Compound & Space group & System & Method & Remark & Log10 of the equilibrium pairing constant (the pairs' concentration over the product of the lone atoms', all per host atom, in dilute solution at 100 °C) & Log10 of the equilibrium pairing constant (the pairs' concentration over the product of the lone atoms', all per host atom, in dilute solution at 400 °C) \\
\hline
cubic Rh & Fm-3m, cubic & pair formed by an off-center F_Rh substitutional defect and an interstitial C atom, 108-site supercell & RPBE on rescaled r2SCAN geometries & not checked against measurements; may include binding to the vacancy beside F; only an order of magnitude, with no vibrational entropy & 5.3 & 3.2 \\